First-principles data

Crystal & Method & Spread of the adsorption energy of CO over BEEF-vdW's ensemble [eV] \\
\hline
A15 wolfram(100) surface & the study of adsorption in BEEF-vdW (on RPBE's structures) & 0.19 \\